Computed values

Compound, Symmetry, System, Functional, Result
RhCoPd2As2, P-4m2, -, r²SCAN, electronic density of states near the Fermi level (within about 0.2 eV) 0.169 states/eV per atom
trigonal Zr₃S₂Se₄, P-3m1, "ε_biax = +2% in the (0001) plane, all other strains zero", r2SCAN+D3(BJ), calculated minimum direct band gap 1.104 eV
monoclinic BiIn₂SbTe₆, Cm, [100]–[010] shear strain: +6.75%, r2SCAN+D3(BJ)+SOC, calculated VBM–CBM gap 0.00 eV
tetragonal intermetallic Ti₅WAu₂, P-4m2, -, r²SCAN, electronic density of states near the Fermi level (within about 0.2 eV) 0.734 states/eV per atom
rhombohedral Cu₃TaSe₃Te, R3m, -, vdW-DF-C09, m_h* (harmonic average over directions) 0.517 mₑ
monoclinic Cd₂MgBeS₂Se₂, Pm, -, PBEsol, electron effective mass 0.18 mₑ
tetragonal KCaAs (potassium calcium arsenide), P4/nmm, -, r²SCAN, "density 2.552 g/cm3; avg. NN distance r_NN 3.072 Å; cell parameter a 5.110 Å; c-axis length 7.679 Å; ⟨d_NN⟩ (As site, 5-fold coordination) 3.024 Å"
Hf2Ta2CN3, P4mm, -, HSE06, calculated VBM–CBM gap 0.00 eV